Computed values

Calculations on the band of the rock of CH3 bonded to Si (mixed with the antisymmetric Si-C stretch of CH3 bonded to Si; the 3rd highest in wavenumber of 3 such; 3 modes per cell) at the reacting site after the step SiMe3(NMe2) → SiMe3* + NMe2* on bare monoclinic HfO2(-111) (1.3 nm² cell) with DFT (PBEsol) (remark: not checked against measurements; the product may have lower forms) yield an IIR per cell (E ⊥ surface) of 0.2 km/mol.

Calculations on a single F-for-O substitution in an amorphous oxide with cation composition In:Ga:Zn = 4:2:3 (at an O site originally bonded to Ga at 1.83 Å, Zn at 2.03 Å, In at 2.18 Å) with DD-PBE0 (remark: a learned potential made the glass; not checked against measurements; one site in one model) yield a (+/-) level's depth below the conduction band minimum of -0.75 eV.

With LAK on r2SCAN geometries, we obtain for an O atom (bonded to 3 In and 1 Ga at 2.05 to 2.23 Å) in amorphous In-Ga oxide (In:Ga = 1:1) (defect-free, quenched sample 1) (remark: such values missed their lab check; a learned potential made the glass) a C_Q(¹⁷O) of 1.29 MHz.

With transition-state theory on HSE06-D3(BJ)//r2SCAN+rVV10 with a ωB97M-V cluster correction, we obtain for the reaction H* + H* → H2(g) (recombinative desorption) at the two atoms of one dimer (Ge-H and Ge-H) on Si0.5Ge0.5(001)-2×1 with H surface coverage, in-plane lattice constant fixed to that of Si (ε = −2.0%) (2.36 nm² cell) (remark: r2SCAN+rVV10 missed its lab check on barriers; a higher saddle may lie on the way; one random arrangement of the alloy; other bonds change too; the surface rearranged as it relaxed) a log₁₀ of the first-order rate constant for barrier crossing at 400 °C, in s⁻¹ of -4.5, a log₁₀ of the first-order rate constant for barrier crossing at 600 °C, in s⁻¹ of -0.3, a log₁₀ of the first-order rate constant for barrier crossing at 800 °C, in s⁻¹ of 2.3 and a log₁₀ of the first-order rate constant for barrier crossing at 1000 °C, in s⁻¹ of 4.1.

Calculations on the etch step (*C)3SiH + HF(g) + HF(g) → (*C)3SiF + HF(g) + H2(g) (HF replacing H, with a second HF as the proton's relay) on (0001) face of 4H-SiC with one hydrogen atom bonded to every surface silicon atom (0.98 nm² cell) with HSE06-D3(BJ)//r2SCAN+rVV10 with a CCSD(T) cluster correction (remark: r2SCAN+rVV10 missed its lab check on barriers; on the hexagonally stacked one of this polytype's two terraces) yield an activation energy from the adsorbed state of 1.91 eV, a transition-state energy minus the sum of the isolated reactant energies of 1.54 eV and a backward barrier from the surface-bound products of 3.08 eV.

Calculations on Ti(CH3)I3(a) → TiI3(a) + CH3(a) at the Al-terminated Al3Ti(110) surface with harmonic transition-state theory on rev-vdW-DF2 (remark: this method missed its lab check on barriers) yield a 200 °C forward rate constant, log10(k/s⁻¹) of 9.6, a 300 °C forward rate constant, log10(k/s⁻¹) of 10.3, a 400 °C forward rate constant, log10(k/s⁻¹) of 10.8 and a log10 of the backward rate constant in site⁻¹ s⁻¹ at 300 °C and unit coverages of 9.2.

With r2SCAN+rVV10, we obtain for the reaction O-H* + Ru(EtCp)2 → O-Ru(EtCp)* + EtCpH (Ru(EtCp)2 = bis(ethylcyclopentadienyl)ruthenium) at a full inhibitor layer of butyl(dimethylamino)dimethylsilane (bound by SiMe2(nBu)(NMe2) + H* → SiC6H15* + C2H7N; 2.1 per nm²) on amorphous SiO2 with 4.1 OH per nm² (1.45 nm² cell) (remark: not checked against measurements; an unconfirmed saddle; one patch of a glass that a learned potential made; the slab has a lower form) a transition-state level, with the zero of energy at the separated reactants of 1.85 eV and an activation barrier from the adsorbed state of 2.58 eV.

With r2SCAN+rVV10, we obtain for Al0.83Sc0.17N (wurtzite), Y content 12.5% of cation sites (stress-free, one quasi-random Al34Sc8Y6N48 cell, lowest unconstrained path found for polarization reversal in 48 formula units) a cell volume per cation at the saddle point of 23.70 Å3, an axial ratio c/a of the saddle-point configuration of 1.529 and a calculated E_gap (at the transition state) of 3.2 eV.

Calculations on the reaction Mo(C6H6)2 → C12H11Mo* + H* (by C-H scission) at a full inhibitor layer of acetic acid (bound by AcOH → C2H3O2* + ½ H2; 7.4 per nm²) on clean (110) surface of tungsten (1.48 nm² cell) with rev-vdW-DF2//r2SCAN+rVV10 (remark: not checked against measurements; from a constrained structure, not a true saddle; the inhibitors move aside, over an unknown barrier) yield an activation barrier from the adsorbed state of 7.12 eV.

With r2SCAN ΔSCF on r2SCAN+rVV10 geometries, we obtain for a surface O atom (bonded to 3 Al, and to Zr of the adsorbate; 1.8 Å below the adsorbate-free surface's top heavy atom) beside intact adsorbed ZrCl4 on amorphous Al2O3 with 7.2 OH groups/nm² (coverage 0.90 per nm²) (remark: its lab check passed, but had no case like this; one small patch, and a learned potential made the glass; the surface is metastable, as it has a lower form; a bond of the surface opens) an O 1s core-electron binding energy (CEBE) from the adsorbate-free substrate's vacuum level on a scale anchored to one measured line of 535.93 eV, a XPS chemical shift of O 1s from the substrate component of -0.11 eV, an O 1s initial-state shift vs. the substrate line of 0.13 eV and a final-state contribution to the O 1s core-level shift relative to the substrate peak of -0.24 eV.

Calculations on an O vacancy in amorphous In-Ga-Zn oxide (In:Ga:Zn = 3:2:1) (mean over sites) with HSE06 hybrid DFT (remark: a learned potential made the glass; not checked against measurements; the RPA puts such levels lower in energy; some of its traps are shallow in r2SCAN, and may ionise in a larger cell) yield a (2+/0) level's depth below the conduction band minimum of -0.27 eV, a (+2/0) charge transition level below the conduction band minimum, after any downhill hop in each charge state of -0.46 eV and a trap depth of ε(+2/0) below the CBM, no hop between the two charge states of -0.12 eV.

Calculations on carbon atoms inserted at random interstitial positions in elemental ruthenium (space group P63/mmc) (6.2 per 100 lattice sites) with DFT (PBEsol) yield an rms displacement u_rms of atoms from their lattice sites of 0.08 angstrom, a largest principal strain against the perfect crystal at equal volume (in any cell, uncertain by up to 2 points) of 0.2 % and an average number of Ru neighbors per interstitial atom of 6.

Calculations on gaseous Pt(CO)2⁺ (doublet, cation of: dicarbonylplatinum) with ωB97X-D3(BJ) yield a distance from central Pt to ligand C of 1.986 angstrom and an angle C-Pt-C of 180 deg.

With rev-vdW-DF2, we obtain for Al(acac)(CH3)2* → Al(CH3)2* + acac* on the Al/Co-terminated CoAl(110) surface (acac: acetylacetonate) (remark: this method puts whole depositions too far uphill) a ΔE of reaction with adsorbates at infinite separation of 0.75 eV.

Calculations on the gas-phase DEA reaction SiF3(OCH2CF3) + e⁻ → SiF2(OCH2CF3)⁻ + F with ωB97M-V//ωB97X-D3(BJ) (remark: not checked against measurements) yield a thermochemical threshold Eth(0 K) of 4.34 eV.

Calculations on a C atom (bonded to 3 H and C) of intact adsorbed C2H6 on clean C54-TiSi2(001) (coverage 0.64 per nm²) with r2SCAN on r2SCAN+rVV10 geometries (remark: the thin slab distorts; the surface is metastable, as it has a lower form) yield a ground-state QTAIM charge of C of 0.00 e, a Bader charge on C in the core-hole state, including the charge of the hole of -1.12 e and a gain in QTAIM electron population of the adsorbate due to the core hole (exaggerates the charge transfer) of 0.29.

With RPBE//r2SCAN+rVV10, we obtain for the reaction NMe2* + H* → HNMe2 (ligand's removal by adsorbed hydrogen; following HNMe2 → NMe2* + H*) on clean molybdenum (110) surface (1.12 nm² cell) (remark: not checked against measurements; its electronic state is in doubt) a ΔEr to the adsorbed product state, prior to desorption of 0.51 eV and an E_des (product) of 0.47 eV.

With r2SCAN meta-GGA, we obtain for an O atom (bonded to 2 Ga and 1 Zn; 3.22 Å from the defect) at interstitial H (charge +1; as a hydroxyl; nearest metals In at 2.4 Å, Ga at 2.5 Å, Ga at 2.6 Å, Ga at 2.8 Å and Ga at 3.0 Å) in amorphous mixed oxide of indium, gallium and zinc in the atomic proportions 1:4:1 (remark: such values missed their lab check; a learned potential made the glass) a C_Q(¹⁷O) of 4.97 MHz and a ηQ of 0.39.

With transition-state theory on r2SCAN+rVV10, we obtain for Hf(NO3)4 adsorbed on a full inhibitor layer of acetylacetone (enol) (bound by Hacac → C5H7O2* + ½ H2; 2.7 per nm²), less one molecule per cell, on clean (111) surface of copper (1.48 nm² cell) (remark: not checked against measurements; with estimated vibrations) an activation energy of non-dissociative desorption at 250 °C (Arrhenius) of 2.03 eV, a log10(A_des / s⁻¹) for molecular desorption at 250 °C of 17.8, a lg(k_des/s⁻¹), molecular desorption, T = 150 °C of -6.5, a lg(k_des/s⁻¹), molecular desorption, T = 250 °C of -1.8 and a lg(k_des/s⁻¹), molecular desorption, T = 350 °C of 1.3.

With rev-vdW-DF2//r2SCAN+rVV10, we obtain for the etch step (*N)2(*NH)Si(NH2) + HF(g) → (*N)2SiF(NH2)···*NH2 (HF adding across the Si-N back bond (to *NH)) on amorphous Si3N4 surface terminated with 4.3 NH2 and 4.3 NH per nm² (at the Si that starts bonded to N at 1.71, N at 1.71, N at 1.81 and N at 1.85 Å, 1.16 nm² cell) (remark: r2SCAN+rVV10 missed its lab check on barriers; a lower path may exist; its edge-sharing tetrahedra may be unusually reactive; one patch of a glass that a learned potential made; one site of one small amorphous model; other bonds change too; the surface is metastable, as it has a lower form) an Ea,rev of 3.31 eV.

Calculations on the gas-phase dissociative electron attachment e⁻ + AlCl2(OEt) → AlCl(OEt) + Cl⁻ with r2SCAN-D4//ωB97X-D3(BJ) (remark: not checked against measurements) yield a thermochemical threshold Eth(0 K) of 1.38 eV.

Calculations on the hcp Ru(0001) / 14.3 O atoms per nm² / CsCl-type RuAl(110) junction (listed from the bottom up, matched at 15:8 surface cells, strained by up to 2%, close-packed rows parallel) with r2SCAN + Landauer transport (remark: this method missed its lab check on sharp joins of pure metals; an idealized interface; may not be converged; it has moments that may be an artifact; a lower structure may exist) yield a specific resistance for spin-up electrons of 4.82 fΩ m² and a spin-down specific resistance of 4.77 fΩ m².

Calculations on a freestanding 1.76 nm (111) film of elemental rhodium (space group Fm-3m) (8 atomic layers, with 8 N atoms/nm² adsorbed in an ordered layer on the top face) with PBEsol on rescaled r2SCAN geometries (remark: functionals differ widely on its moments) yield a largest atomic moment, m_max of 0.00 Bohr magnetons.

Calculations on a single F-for-O substitution in an amorphous oxide with cation composition In:Ga:Zn = 10:1:1 (at an O site originally bonded to Zn at 2.03 Å, In at 2.13 Å, In at 2.16 Å, In at 2.37 Å) with HSE06 hybrid DFT (remark: a learned potential made the glass; not checked against measurements; one site in one model) yield a (+/-) level's depth below the conduction band minimum of -0.67 eV.

With r2SCAN on HSE06 geometries, we obtain for the F_i-F_i complex in bixbyite diindium trioxide (charge -1, spin 1/2, about C1 symmetry, nucleus: In with 6 O at 2.11 to 2.24 Å, 4.64 Å from the atom with the most spin) (remark: the isotropic part lacks core polarization) an indium-115 isotropic HFC constant of -23.4 MHz and a ¹¹⁵In dipolar hyperfine coupling T (A∥ = A_iso + 2T) of 1.47 MHz.

Calculations on Ti on Hf's site in HfZrO4 (space group Pc) (polar orthorhombic phase, Hf and Zr in alternate (001) planes, charge -1, spin 1/2, about C1 symmetry, nucleus: Ti with 7 O at 2.03 to 2.42 Å, part of the defect and with the most spin) with r2SCAN on HSE06 geometries (remark: not checked against measurements) yield a quadrupole coupling constant eQV_zz/h for titanium-47 of 55.3 MHz.

With rev-vdW-DF2, we obtain for the reaction Ti(C6H6)(NH2)* → Ti(NH2)* + C6H6* on N/Ti-terminated TiN(100) (remark: this method puts whole depositions too far uphill) a ΔE of reaction with adsorbates at infinite separation of 1.73 eV.

With r2SCAN meta-GGA, we obtain for P42/nmc tetragonal ZrO2, La on 12.5% of cation sites, compensating O vacancies on 3.12% of O sites (clamped to the polar phase's (001) plane at 0% biaxial strain, in its own lowest orientation, one quasi-random Zr28La4O62 cell) (remark: not checked against measurements; the tetragonal cell is distorted, and is tetragonal only on average) a shortest lattice parameter of the pseudocubic cell of 5.150 angstrom, an intermediate pseudocubic lattice parameter of 5.176 angstrom and a longest pseudocubic lattice parameter of 5.296 angstrom.

Calculations on the HF + Si(NH2)4 reaction yielding NH3 + SiF(NH2)3 in water (undissociated molecules at 1 mol/L in pure water, no explicit solvent) with LC-ωPBE-D3(BJ)/SMD//B3LYP-D4 (remark: checked against only a few measurements; the continuum hydrates HF too weakly) yield a G(products) − G(reactants) at 25 °C of -94.6 kJ/mol.

With HSE06 hybrid DFT, we obtain for an N dangling bond (backed by two Si) near the interface of Si3N4 on the polar faces of Al0.25Ga0.75N (3.4 Å into the amorphous Si3N4 from interface 2, the N face, (000-1), of Al0.25Ga0.75N against Si3N4) (remark: one site in one model; this method missed its lab check) a thermodynamic charge transition level ε(0/-1) referenced to the Al0.25Ga0.75N valence band maximum of 1.96 eV, a (0/-1) charge transition level below the CBM of Al0.25Ga0.75N of 1.76 eV, a (0/-1) charge transition level above the a-Si3N4 VBM of 1.33 eV and a depth of the (0/-1) defect level below the conduction band edge of amorphous Si3N4 of 3.11 eV.

With HSE06+rVV10 on r2SCAN+rVV10 geometries, we obtain for GaS monolayer, free-standing, with one top-side S point vacancy and one Zn atom (remark: not checked against measurements; a lower state that displaces an atom of the sheet isn't counted) a cross-layer diffusion barrier from the global-minimum site of 1.94 eV.

With harmonic transition-state theory on r2SCAN+rVV10//rev-vdW-DF2, we obtain for H loss from Si2H6* to give SiH3SiH2* and H* on the Si-terminated (112) facet of tetragonal-phase MoSi2 already carrying 19.4 Mo adatoms per nm² (1.24 nm² cell) (remark: the same calculation in rev-vdW-DF2 missed its lab check on clean surfaces' barriers; the surface itself rearranges; the layer rearranges into a lower form than its reference; only an estimate, as no saddle converged) a log10 of the fraction of gas-phase collisions with the surface that lead to reaction at 300 °C of 0.0.